AlN (P63mc) with B on 2.78% of the Al sites (1.3×10²¹ cm⁻³), periodic array of neutral dopants, at the undoped r2SCAN lattice, no spin-orbit coupling by r2SCAN (remark: not checked against measurements) => impurity scattering potential for electrons (rms matrix element times cell volume) at q = 0.63 Å⁻¹ and 0.80 eV from the conduction band edge 39 eV Å³
Ia-3 In<sub>2</sub>O<sub>3</sub> with 4.8×10²⁰ Y atoms/cm³ occupying 1.56% of the In positions, periodically repeated neutral dopants, site with 6 O neighbors and point symmetry 2, r2SCAN lattice constants of the pristine host, no SOC by LAK on r²SCAN geometries (remark: not checked against measurements; another form is close in energy, and other methods may prefer it) => impurity scattering potential for electrons (rms matrix element times cell volume) at q = 0.54 Å⁻¹ and 0.99 eV from the conduction band edge 55 eV Å³
MgZnO<sub>2</sub> in space group Pmc2₁ with 3.12% W substitution on the Mg sublattice, 6.6×10²⁰ cm⁻³, ordered alloy, periodic neutral dopants, undoped r2SCAN lattice parameters, site sym. m, w/o SOC by r2SCAN (remark: not checked against measurements; another form is close in energy, and other methods may prefer it) => impurity scattering potential for electrons (rms matrix element times cell volume) at q = 0.56 Å⁻¹ and 0.78 eV from the conduction band edge 120 eV Å³
hexagonal GaN (P63mc) with Cl substituting for 2.78% of the N atoms (1.2×10²¹ cm⁻³), neutral dopants on a regular lattice, r2SCAN cell of the dopant-free crystal, SOC off by LAK on r²SCAN geometries (remark: not checked against measurements) => impurity scattering potential for electrons (rms matrix element times cell volume) at q = 0.61 Å⁻¹ and 1.21 eV from the conduction band edge 91 eV Å³
In-site-doped InSb (F-43m) with 4.5×10²⁰ Si atoms per cm³ (3.12% of that sublattice), ordered doping with neutral centers, lattice parameters constrained to undoped r2SCAN+rVV10 values, excluding spin-orbit coupling by TASK on r²SCAN geometries (remark: not checked against measurements) => impurity scattering potential for electrons (rms matrix element times cell volume) at q = 0.83 Å⁻¹ and 0.74 eV from the conduction band edge 240 eV Å³
cubic ZnS (F-43m) with Al at 3.12% of the Zn positions and a dopant density of 8.0 × 10²⁰ /cm³, neutral dopants on a regular lattice, r2SCAN cell of the dopant-free crystal, SOC off by r2SCAN (remark: not checked against measurements) => impurity scattering potential for electrons (rms matrix element times cell volume) at q = 0.58 Å⁻¹ and 1.17 eV from the conduction band edge 15 eV Å³
4H polytype of SiC (P6₃mc) in which lead occupies 1.56% of the silicon sites (7.6×10²⁰ dopants per cm³), r2SCAN cell dimensions of the dopant-free crystal, periodic neutral dopants, h site 4-fold coordinated by C, local point group 3m, spin-orbit effects excluded by LAK on r²SCAN geometries (remark: not checked against measurements; another form is close in energy, and other methods may prefer it) => impurity scattering potential for electrons (rms matrix element times cell volume) at q = 1.18 Å⁻¹ and 0.00 eV from the conduction band edge 20 eV Å³
InGaZnO<sub>4</sub> (space group R3m) doped with 1.4×10²¹ cm⁻³ P on 11.1% of the Ga sites, gallium and zinc occupying different crystal layers, neutral dopant superlattice, r2SCAN cell parameters of the undoped host, site symmetry m (C<sub>s</sub>), SOC excluded by LAK on r²SCAN geometries (remark: not checked against measurements; another form is close in energy, and other methods may prefer it) => impurity scattering potential for electrons (rms matrix element times cell volume) at q = 0.73 Å⁻¹ and 1.51 eV from the conduction band edge 9 eV Å³
GaN (P63mc) with Sb on 2.78% of the N sites (1.2×10²¹ cm⁻³), periodic array of neutral dopants, at the undoped r2SCAN lattice, no spin-orbit coupling by TASK on r²SCAN geometries (remark: not checked against measurements) => impurity scattering potential for electrons (rms matrix element times cell volume) at q = 0.61 Å⁻¹ and 1.21 eV from the conduction band edge 73 eV Å³
GaN (P63mc) with P on 2.78% of the N sites (1.2×10²¹ cm⁻³), periodic array of neutral dopants, at the undoped r2SCAN lattice, no spin-orbit coupling by HSE06 on r²SCAN geometries (remark: not checked against measurements) => impurity scattering potential for electrons (rms matrix element times cell volume) at q = 0.61 Å⁻¹ and 1.21 eV from the conduction band edge 26 eV Å³
Ge-site-doped SiGe (F-43m) with 3.7×10²⁰ O atoms per cm³ (1.56% of that sublattice), ordered alloy, periodic array of neutral dopants, at the undoped r2SCAN lattice, site symmetry mm2, no spin-orbit coupling by r2SCAN (remark: not checked against measurements) => impurity scattering potential for electrons (rms matrix element times cell volume) at q = 0.57 Å⁻¹ and 0.04 eV from the conduction band edge 10 eV Å³
anatase TiO2 (I41/amd) with Cl on 1.56% of the O sites (9.1×10²⁰ cm⁻³), periodic array of neutral dopants, at the undoped r2SCAN lattice, site symmetry m, no spin-orbit coupling by r2SCAN (remark: not checked against measurements; another form is close in energy, and other methods may prefer it) => impurity scattering potential for electrons (rms matrix element times cell volume) at q = 0.66 Å⁻¹ and 0.12 eV from the conduction band edge 30 eV Å³
Br_S-doped HfS<sub>2</sub> (P-3m1) at 5.56% site fraction, 1.7×10²¹ Br/cm³, bulk layered host at its undoped r2SCAN+rVV10 lattice constants, regularly spaced neutral dopants, without spin-orbit effects by TASK on r²SCAN+rVV10 geometries (remark: not checked against measurements) => impurity scattering potential for electrons (rms matrix element times cell volume) at q = 0.76 Å⁻¹ and 0.17 eV from the conduction band edge 23 eV Å³
P-4m2 Si<sub>3</sub>Ge with 3.8×10²⁰ N atoms/cm³ occupying 1.04% of the Si positions, ordered alloy, neutral-dopant supercell, site adjacent to 4 Si atoms, cell held at the pristine r2SCAN lattice, mirror-only site symmetry, spin-orbit coupling omitted by TASK on r²SCAN geometries (remark: not checked against measurements; another form is close in energy, and other methods may prefer it) => impurity scattering potential for electrons (rms matrix element times cell volume) at q = 0.57 Å⁻¹ and 0.21 eV from the conduction band edge 130 eV Å³
α-Ga<sub>2</sub>O<sub>3</sub> (R-3c) with 1.56 at.% of the Ga sublattice occupied by Nb (6.5×10^20 cm^-3), neutral dopants on a regular lattice, r2SCAN cell of the dopant-free crystal, SOC off by LAK on r²SCAN geometries (remark: not checked against measurements; dopant states pin the Fermi level, so the carrier count is an estimate) => impurity scattering potential for electrons (rms matrix element times cell volume) at q = 0.59 Å⁻¹ and 1.04 eV from the conduction band edge 39 eV Å³
cubic SrTiO<sub>3</sub> (Pm-3m) with La at 3.7% of the Sr positions and a dopant density of 6.2 × 10²⁰ /cm³, neutral dopants on a regular lattice, r2SCAN cell of the dopant-free crystal, SOC off by LAK on r²SCAN geometries (remark: not checked against measurements; forms that distort the whole host were lower) => impurity scattering potential for electrons (rms matrix element times cell volume) at q = 0.54 Å⁻¹ and 0.04 eV from the conduction band edge 3 eV Å³
Si3Ge (P-4m2) with Bi on 3.12% of the Ge sites (3.8×10²⁰ cm⁻³), ordered alloy, periodic array of neutral dopants, at the undoped r2SCAN lattice, no spin-orbit coupling by r2SCAN (remark: not checked against measurements) => impurity scattering potential for electrons (rms matrix element times cell volume) at q = 0.57 Å⁻¹ and 0.21 eV from the conduction band edge 52 eV Å³
Ge-doped GaSb (F-43m, 6.25% of Ga sites substituted, 1.1×10²¹ cm⁻³), ordered doping with neutral centers, lattice parameters constrained to undoped r2SCAN+rVV10 values, excluding spin-orbit coupling by TASK on r²SCAN geometries (remark: not checked against measurements) => impurity scattering potential for electrons (rms matrix element times cell volume) at q = 1.03 Å⁻¹ and 0.17 eV from the conduction band edge 110 eV Å³
InGaZnO<sub>4</sub> (space group R3m) doped with 1.4×10²¹ cm⁻³ Te on 11.1% of the In sites, gallium and zinc occupying different crystal layers, neutral dopant superlattice, r2SCAN cell parameters of the undoped host, site symmetry m (C<sub>s</sub>), SOC excluded by HSE06 on r²SCAN geometries (remark: not checked against measurements; another form is close in energy, and other methods may prefer it) => impurity scattering potential for electrons (rms matrix element times cell volume) at q = 0.73 Å⁻¹ and 1.51 eV from the conduction band edge 120 eV Å³
Ia-3 In<sub>2</sub>O<sub>3</sub> with 9.5×10²⁰ Re atoms/cm³ occupying 3.12% of the In positions, periodically repeated neutral dopants, site with 6 O neighbors and point symmetry -3, r2SCAN lattice constants of the pristine host, no SOC by r2SCAN (remark: not checked against measurements) => impurity scattering potential for electrons (rms matrix element times cell volume) at q = 0.62 Å⁻¹ and 1.21 eV from the conduction band edge 28 eV Å³
Zr_Zn-doped Zn<sub>2</sub>SnO<sub>4</sub> (P<sub>4122</sub>) at 6.25% site fraction, 1.5×10²¹ Zr/cm³, periodically repeated neutral dopants, site with 6 O neighbors and point symmetry 2, r2SCAN lattice constants of the pristine host, no SOC by r2SCAN (remark: not checked against measurements; another form is close in energy, and other methods may prefer it) => impurity scattering potential for electrons (rms matrix element times cell volume) at q = 0.81 Å⁻¹ and 1.69 eV from the conduction band edge 26 eV Å³
Sb-site-doped InSb (F-43m) with 9.0×10²⁰ Se atoms per cm³ (6.25% of that sublattice), ordered doping with neutral centers, lattice parameters constrained to undoped r2SCAN+rVV10 values, excluding spin-orbit coupling by LAK on r²SCAN geometries (remark: not checked against measurements) => impurity scattering potential for electrons (rms matrix element times cell volume) at q = 0.96 Å⁻¹ and 0.72 eV from the conduction band edge 94 eV Å³
beta-Ga<sub>2</sub>O<sub>3</sub> (C2/m) containing 3.2×10²¹ selenium atoms per cubic centimeter in place of 5.56% of its oxygen atoms, periodic neutral doping, site next to 3 Ga atoms (1 tetrahedral), host r2SCAN lattice, without spin-orbit coupling by r2SCAN (remark: not checked against measurements) => impurity scattering potential for electrons (rms matrix element times cell volume) at q = 0.87 Å⁻¹ and 1.74 eV from the conduction band edge 13 eV Å³
B-site-doped BP (F-43m) with 6.7×10²⁰ Ge atoms per cm³ (1.56% of that sublattice), neutral dopants on a regular lattice, r2SCAN cell of the dopant-free crystal, SOC off by r2SCAN (remark: not checked against measurements) => impurity scattering potential for electrons (rms matrix element times cell volume) at q = 0.69 Å⁻¹ and 0.04 eV from the conduction band edge 9 eV Å³
2H-MoS2 (P63/mmc) with F on 1% of the S sites (3.7×10²⁰ cm⁻³), bulk layered crystal, periodic array of neutral dopants, at the undoped r2SCAN+rVV10 lattice, site symmetry m, no spin-orbit coupling by LAK on r²SCAN+rVV10 geometries (remark: not checked against measurements; another form is close in energy, and other methods may prefer it) => impurity scattering potential for electrons (rms matrix element times cell volume) at q = 0.79 Å⁻¹ and 0.01 eV from the conduction band edge 54 eV Å³
rutile GeO2 (P42/mnm) with Ti on 2.08% of the Ge sites (7.5×10²⁰ cm⁻³), periodic array of neutral dopants, at the undoped r2SCAN lattice, no spin-orbit coupling by r2SCAN (remark: not checked against measurements) => impurity scattering potential for electrons (rms matrix element times cell volume) at q = 0.62 Å⁻¹ and 1.07 eV from the conduction band edge 55 eV Å³
GaSb (F-43m) with Te on 3.12% of the Sb sites (5.5×10²⁰ cm⁻³), periodic array of neutral dopants, at the undoped r2SCAN+rVV10 lattice, no spin-orbit coupling by LAK on r²SCAN geometries (remark: not checked against measurements) => impurity scattering potential for electrons (rms matrix element times cell volume) at q = 0.89 Å⁻¹ and 0.14 eV from the conduction band edge 65 eV Å³
P6_3mc ZnO with a substitutional Be_Zn concentration of 5.9×10²⁰ cm⁻³ (1.39% of Zn sites), neutral dopants on a regular lattice, r2SCAN cell of the dopant-free crystal, SOC off by TASK on r²SCAN geometries (remark: not checked against measurements) => impurity scattering potential for electrons (rms matrix element times cell volume) at q = 0.40 Å⁻¹ and 0.54 eV from the conduction band edge 54 eV Å³
Ia-3 In<sub>2</sub>O<sub>3</sub> with 4.8×10²⁰ Nb atoms/cm³ occupying 1.56% of the In positions, periodically repeated neutral dopants, site with 6 O neighbors and point symmetry 2, r2SCAN lattice constants of the pristine host, no SOC by LAK on r²SCAN geometries (remark: not checked against measurements) => impurity scattering potential for electrons (rms matrix element times cell volume) at q = 0.54 Å⁻¹ and 0.99 eV from the conduction band edge 62 eV Å³
Ga-site-doped GaAs (F-43m) with 3.4×10²⁰ Sc atoms per cm³ (1.56% of that sublattice), neutral dopants on a regular lattice, r2SCAN cell of the dopant-free crystal, SOC off by LAK on r²SCAN geometries (remark: not checked against measurements) => impurity scattering potential for electrons (rms matrix element times cell volume) at q = 0.96 Å⁻¹ and 0.43 eV from the conduction band edge 45 eV Å³
Br-doped ZnTe (F-43m, 6.25% of Te sites substituted, 1.1×10²¹ cm⁻³), ordered doping with neutral centers, lattice parameters constrained to undoped r2SCAN+rVV10 values, excluding spin-orbit coupling by LAK on r²SCAN geometries (remark: not checked against measurements) => impurity scattering potential for electrons (rms matrix element times cell volume) at q = 1.03 Å⁻¹ and 0.39 eV from the conduction band edge 87 eV Å³
β-Ga<sub>2</sub>O<sub>3</sub>:Lu (C2/m, [Lu] = 6.3×10²⁰ cm⁻³, on 1.67% of Ga sites), charge-neutral periodic doping, site bonded to 6 oxygen atoms, cell fixed to the undoped r2SCAN lattice, no spin-orbit interaction by LAK on r²SCAN geometries (remark: not checked against measurements) => impurity scattering potential for electrons (rms matrix element times cell volume) at q = 0.56 Å⁻¹ and 0.92 eV from the conduction band edge 25 eV Å³